[rVV10] MoVS3Se [Pmm2], Bi substituting for S (site 2 of 3), 1 in 12: substitution energy E_sub = 2.00 eV